First-principles data

We ran binary-encounter-Bethe (BEB) theory on G0W0 levels//ωB97X-D3(BJ) on gaseous BH2(OEt) (name: ethoxyborane) (remark: not checked against measurements) and found that its electron-impact total ionization cross section (TICS) at 12 eV is 0.0396 Å², its electron-impact total ionization cross section (TICS) at 15 eV is 0.749 Å², its electron-impact total ionization cross section (TICS) at 20 eV is 2.85 Å², its electron-impact total ionization cross section (TICS) at 30 eV is 6.19 Å², its electron-impact total ionization cross section (TICS) at 50 eV is 9.06 Å² and its electron-impact total ionization cross section (TICS) at 70 eV is 9.77 Å². When an O vacancy in amorphous Ga-Zn oxide (Ga:Zn = 5:1) (174-atom sample no. 4) is calculated with r2SCAN + transition-state theory (remark: a learned potential made the glass; not checked against measurements; corrected for the glass's own relaxation), the log10 D (cm²/s) at 100 °C, E_F at the CBM, with trapping in charge state 0 is -31.5. We ran HSE06 on fluorine substituting for oxygen in amorphous InGaZnO4 (E_F at CBM, vs. ½F2 and ½O2, original O-site coordination: 1 Ga (1.83 Å) + 2 Zn (1.93, 1.96 Å)) (remark: a learned potential made the glass; not checked against measurements; one site in one model; includes a lasting rearrangement of the glass) and found that its defect formation energy, q = +1 is -1.37 eV. When InGaZnO4 (R3m) with Mn on 11.1% of the Ga sites (1.4×10²¹ cm⁻³) (crystal with Ga and Zn in separate layers, periodic array of neutral dopants, at the undoped r2SCAN lattice, no spin-orbit coupling) is calculated with LAK on r2SCAN geometries (remark: not checked against measurements; the valence band edge is ill-defined), the first moment of the majority-spin Mn d-derived conduction-band level, measured from the VBM is 2.50 eV, the low-energy edge of the majority-spin manganese d level in the conduction band, referenced to the valence band top is 2.41 eV, the top of the Mn d level in the majority-spin channel of the conduction band above the valence band maximum is 2.53 eV, the occupancy of the Mn d level in the conduction band, majority spin is 0.0 % and the Mn site-projected fraction of the majority-channel Mn d-like CB states is 62 %. When polar orthorhombic (Pca21) Hf0.5Zr0.5O2 with Gd on 12.5% of the cation sites and compensating vacancies on 3.12% of the O sites ((001)-oriented film at -2% epitaxial strain, biaxial, one Hf14Zr14Gd4O62 special quasirandom structure, uniform switching through the Pbcm phase, oxygen ions passing through the cation planes) is calculated with PBEsol (remark: the same calculation in r2SCAN+rVV10 missed its lab check; real films switch at far lower fields), the homogeneous-switching coercive field from the path's steepest slope, forward is 20.8 MV/cm and the backward-switching intrinsic E_c, from the steepest gradient of the energy–polarization path is 15.6 MV/cm. When an O atom (neighbours Zn at 1.91 Å (which has 3 O), Zn at 1.98 Å (4 O), Zn at 2.05 Å (4 O), In at 2.27 Å (5 O); 1.65 Å from the defect) at an O vacancy (charge +2; the missing O was bonded to 4 Zn; nearest metals Zn at 1.9 Å, Zn at 2.2 Å, Zn at 2.5 Å, Zn at 2.5 Å and Zn at 3.3 Å) in amorphous In-Zn oxide (In:Zn = 1:5) is calculated with r2SCAN with a full core hole (remark: such values missed their lab check; a learned potential made the glass), the E_onset(with defect) − E_onset(without defect) for the same atom's O K-edge absorption is 0.27 eV and the O K-edge XANES centroid shift (same atom, with defect minus without) is -0.28 eV. When an O atom (neighbours In at 2.15 Å (which has 5 O), In at 2.16 Å (6 O), In at 2.18 Å (6 O), In at 2.42 Å (5 O); 2.75 Å from the defect) at an O vacancy (charge 0; the missing O was bonded to 4 In; nearest metals In at 1.8 Å, In at 1.9 Å, In at 2.2 Å, In at 2.9 Å and In at 3.5 Å) in a-In2O3 (convolved with a 1 eV broadening function, energies calibrated on the observed peak of ZnO) is calculated with LAK with a full core hole on r2SCAN geometries (remark: such values missed their lab check; a learned potential made the glass; it may ionize in a larger cell), the E_onset (O K-edge, σ = 0.25 Mb) is 531.35 eV, the O K-edge XAS centroid (528–548 eV) is 538.18 eV, the O K-edge XANES peak energy (peak 1 of 4) is 533.1 eV, the position of the 2nd of 4 oxygen K-edge absorption peaks is 535.4 eV, the O K-edge absorption peak energy (3rd of 4 peaks) is 538.7 eV and the X-ray absorption peak energy E_p (O K edge, 4th of 4 peaks) is 543.7 eV. When Nb_Al in RuAl(110) (Al/Ru-terminated, site depth 4.2 Å) is calculated with BEEF-vdW on rescaled rev-vdW-DF2 geometries (remark: the same calculation in rev-vdW-DF2 missed its lab check on pure metals), the reaction energy ΔE for host + Nb(s) → Nb-substituted host + Al(s) is -0.11 eV. When a free-standing (110) nanofilm (thickness 0.64 nm) of AlOs [Pm-3m] (3-atomic-layer-thick film) is calculated with RPBE on rescaled r2SCAN geometries, the electronic density of states at the Fermi energy, N(E_F) is 1.13 states/(eV atom). When one extra Sc atom in scandium trialuminide (Al3Sc) [Pm-3m] (in an Al site, the original Al pushed off it) is calculated with r2SCAN, the defect relaxation volume (216-site supercell) is 37.8 Å³ and the shortest defect–Al distance is 2.81 Å. We ran PBEsol on randomly distributed Cu_Al substitutional defects in aluminum (Al) [Fm-3m] (5.8 defects per 100 lattice sites) and found that its root-mean-square displacement of atoms from their ideal lattice positions is 0.05 Å and its largest eigenvalue of the strain tensor relative to the volume-matched perfect crystal, in any cell, accurate to within 2 points is 0.5 %. We ran ωB97M-V/SMD//B3LYP-D4 on NH2O⁻-induced Si–Si bond breaking in SiH(OSiH3)(SiH3)–SiH3 in water (cluster model for native silicon oxide) (with 3 extra explicit water molecules and 1 M etchant, via an associative route) (remark: this method missed its lab check) and found that its ΔG at 25 °C from the separated reactants to the first transition state (Si–O bond formation with hydrogen transfer) is 14.2 kJ mol⁻¹, its Gibbs energy change from the separated reactants to the first intermediate (adduct) at 25 °C is -24.1 kJ mol⁻¹, its Gibbs free energy of TS2 (Si–Si bond cleavage) relative to the separated reactants at 25 °C is 24.4 kJ mol⁻¹, its Gibbs free energy of the second intermediate (bond cleaved, new group on the central atom) relative to the separated reactants at 25 °C is 3.1 kJ mol⁻¹, its relative Gibbs energy of the third transition state (hydrogen transfer, 25 °C, separated reactants = 0) is 31.2 kJ mol⁻¹ and its Gibbs free energy of the product complex relative to the separated reactants at 25 °C is -115.2 kJ mol⁻¹. When HI* dissociation into H* and I* on CH2CHCH2-covered Mo(110) (CH2CHCH2 coverage 2.7 nm⁻²) (slab area 1.12 × 10⁻¹⁴ cm² per cell) is calculated with harmonic transition-state theory on RPBE//rev-vdW-DF2, the 200 °C forward rate constant, log10(k/s⁻¹) is 9.9, the 300 °C forward rate constant, log10(k/s⁻¹) is 10.4, the 400 °C forward rate constant, log10(k/s⁻¹) is 10.8 and the lg(k_rev/s⁻¹) at 300 °C, site-normalised, unit coverages is -10.0. We ran r2SCAN+rVV10//rev-vdW-DF2 on the reaction NiCp(NO)* → Ni(NO)* + (Cp)* on Ni-terminated δ-Ni2Si(100) (axes b < a < c) precovered with 22.9 Ni per nm² (slab area 1.05 × 10⁻¹⁴ cm² per cell) (remark: the same calculation in rev-vdW-DF2 missed its lab check on clean surfaces' barriers; may include the slab's own magnetism; the saddle has no imaginary mode on a rigid slab) and found that its forward barrier E_a,fwd, referenced to the adsorbed reactant is 0.27 eV. We ran rev-vdW-DF2 on a 5-layer stack of WS2 in AbA BaB AbA BaB AbA stacking (sites lettered from the bottom, anions in capitals) (remark: not checked against measurements; this method probably binds layers somewhat too strongly) and found that its interlayer binding energy per unit area per interface is 22.87 meV/Å^2. When a surface W atom (bonded to 10 W, and to Si of the adsorbate; level with the adsorbate-free surface's top heavy atom) beside intact adsorbed SiH2Cl2 on bare W(110) (coverage 0.88 per nm²) is calculated with r2SCAN on r2SCAN+rVV10 geometries (remark: at best metastable, as a reacted form is lower), the Q_Bader of W (ground state) is 0.06 e and the QTAIM charge of W in the presence of the core hole, including the hole's charge is -0.54 e. We ran rev-vdW-DF2 on NiCl adsorbed on Si-terminated NiSi2(111) precovered with 8.7 Cl per nm² (1.15 nm² cell) (remark: this method missed its lab check on clean surfaces; the surface itself rearranges; the layer rearranges into a higher form than its reference, and a lower one may exist) and found that its ΔE_f (vs. Ni(s), HCl(g), H2(g)) is 0.11 eV and its E_ads − E_ads(clean surface), positive if weaker is 1.46 eV. We ran HSE06 on B_Si in the vicinity of the Si4O5N2/Si(001) interface (located in Si, interface 1 at a distance of 7.7 Å) (remark: one site in one model; shallow levels aren't counted) and found that its Fermi-level-independent charge state within the band gap of Si is -1 e. When an intermediate of the gas-phase ligand exchange Pt(MeCp)(CH3)3 + Al(C2H5)3 → Pt(C2H5)(MeCp)(CH3)2 + Al(C2H5)2(CH3) (2S+1 = 1, both reactant-side and product-side bonds present) is calculated with PBE0-D3(BJ)//ωB97X-D3(BJ) (remark: not checked against measurements), the enthalpy change from the free reactants at 298 K is 28.2 kJ mol⁻¹. We ran DD-PBE0 on HSE06 geometries on Sc on Si's site in Si2N2O [Cmc21] (charge 0, spin 1/2, about C1 symmetry, nucleus: Si with 1 O at 1.62 Å and 3 N at 1.71 to 1.75 Å, 1.75 Å from the atom with the most spin) and found that its integrated spin magnetization in the atom's Voronoi volume is 0.001 electrons. We ran r2SCAN-D4/SMD//B3LYP-D4 on the aqueous reaction H2O + Cd(OH)(TeH)(H2O)2 → Cd(OH)2(H2O)2 + TeH2 (undissociated molecules at 1 mol/L in pure water, no explicit solvent) (remark: checked against only a few measurements) and found that its reaction free energy at 25 °C is 99.2 kJ mol⁻¹. When a Ga_Sn center in cassiterite (tin dioxide) (total spin moment of 1 μB in the 0 charge state and 0 μB in the -1 charge state) is calculated with r2SCAN (remark: from an extrapolated curve; such barriers missed their lab check, and real ones can be far lower), the classical electron capture barrier at charge 0 from the configuration coordinate diagram is 0.88 eV, the ΔE_b for e⁻ capture (Marcus), initial charge state 0 is 1.35 eV, the height of the crossing point above the initial-state minimum in the configuration coordinate diagram, hole capture at q = -1 is 0.02 eV and the Marcus barrier height for hole trapping at the defect with charge -1 is 0.02 eV. We ran r2SCAN on an O atom (bonded to 2 In and 2 Zn; 3.52 Å from the defect) at interstitial H (charge +1; as a hydroxyl; nearest metals Zn at 2.3 Å, Zn at 2.3 Å, Zn at 2.6 Å, In at 2.6 Å and In at 2.8 Å) in amorphous indium zinc oxide with an atomic In:Zn ratio of 1:1 (remark: such values missed their lab check; a learned potential made the glass; the sign means little, as η is near 1) and found that its C_Q(¹⁷O) is -1.78 MHz and its electric field gradient asymmetry parameter is 0.95. We ran optB88-vdW//rev-vdW-DF2 on the bond scission of adsorbed CHCCHCCHO that gives CHCCHCCO* and H* on rhodium (100) (remark: the same calculation in rev-vdW-DF2 missed its lab check) and found that its forward barrier E_a,fwd, referenced to the adsorbed reactant is 0.89 eV. When the reaction GaMe3 → GaMe2* + Me* (dissociative adsorption) on clean monoclinic HfO2 (-111) surface (simulation box cross-sectional area: 1.31 nm2) is calculated with r2SCAN+rVV10 (remark: the saddle may be that of another motion; so low a frequency is only rough), the lower bound on the imaginary frequency of the transition state is 40 cm⁻¹. When the removal of one surface atom as SiBr(g) on Br-for-H exchanged 4H-SiC(000-1) (9.2 per nm²) starting from one H on every top C (periodic surface cell, 0.98 nm² in area) is calculated with HSE06//r2SCAN+rVV10 (remark: not checked against measurements; a rebuilt layer, which a real surface needn't reach; an upper bound; on the hexagonally stacked one of this polytype's two terraces), the removal energy at the easiest site found, with any ligands taken from the surface is 4.70 eV. When the reaction W-O + HBr → W-Br + H-O of one molecule with one W-O bond in WO3 (amorphous) (typical site: r(W–O) = 1.69 Å, attacked W bonded to 5 O, leaving O bonded to 1 W) is calculated with transition-state theory on r2SCAN+rVV10 (remark: not checked against measurements; a learned potential made the glass; its cells are open ones, with large voids; may be several orders of magnitude too high; the search is unsure in glasses with a metal; the attacked bond doesn't fully break; no tunnelling or back reaction), the log10 rate coefficient (s⁻¹, molecule already at the bond, 25 °C) is -6.0 and the log10 of the reaction rate per bond in s⁻¹ at 25 °C, in equilibrium with the gas at 1 bar is -6.1. We ran PBEsol on the band of the wag of CH2 bonded to C and Ru (one mode per cell) at the reacting site after the step Pt(MeCp)Me3 → C9H15Pt* + H* (Pt(MeCp)Me3 dissociates at a C-H bond of the ring's methyl) on clean Ru(0001) (computational cell 1.0 nm² in area) (remark: not checked against measurements; the product may have lower forms) and found that its integrated IR absorption intensity per cell, polarised along the surface normal is 3.3 km/mol. We ran RPBE//r2SCAN+rVV10 on the reaction O-Mn(EtCp)* + N2H4 → O-Mn(NHNH2)* + EtCpH (co-reactant's ligand exchange; following O-H* + Mn(EtCp)2 → O-Mn(EtCp)* + EtCpH; the grafted Mn is bonded to one O and one OH of the surface) on α-cristobalite SiO2(101) with 4.9 single silanols per nm² (1.63 nm² cell) (remark: r2SCAN+rVV10 missed its lab check on barriers) and found that its E_a from the adsorbed state is 0.94 eV, its transition state energy with respect to the isolated reactants is 0.57 eV, its E_b,rev referenced to the adsorbed products is 0.31 eV and its ΔE‡_overall, largest rise from any state to a subsequent one, desorption step included is 0.94 eV. We ran r2SCAN on an Al vacancy near the interface of Si3N4 on the polar faces of Al0.25Ga0.75N (3.2 Å into the Al0.25Ga0.75N from interface 1, the metal face, (0001), of Al0.25Ga0.75N against Si3N4, at a site bonded to 4 N) (remark: one site in one model; a nearby site is lower; a lower state of another sort isn't counted; the defect moves or rebonds away from this site; the same calculation in HSE06 missed its lab check) and found that its effective U for charge state -2 is 0.43 eV. When an ordered monolayer of the thiol C12H26S (R-SH → RS* + ½ H2, R = dodecyl) on bare Pd(111) (4.36 molecules per nm², 2 per cell) is calculated with BEEF-vdW on rev-vdW-DF2 geometries (remark: not checked against measurements; r2SCAN+rVV10's magnetism here may be an artefact), the ΔE_rxn per molecule (vs uncoated surface + gas, negative if favourable) is -1.83 eV and the substrate workfunction (WF) before SAM deposition is 5.47 eV. We ran G0W0@ωB97X-D3(BJ)//ωB97X-D3(BJ) on gaseous NiOBr (name: bromooxonickel) (remark: not checked against measurements) and found that its IE of occupied level 1, numbered from the top with degenerate levels merged is 10.6 eV, its IE of occupied level 2, numbered from the top with degenerate levels merged is 10.7 eV, its IE of occupied level 3, numbered from the top with degenerate levels merged is 10.8 eV, its IE of occupied level 4, numbered from the top with degenerate levels merged is 11.9 eV, its IE of occupied level 5, numbered from the top with degenerate levels merged is 11.9 eV and its IE of occupied level 6, numbered from the top with degenerate levels merged is 12.0 eV.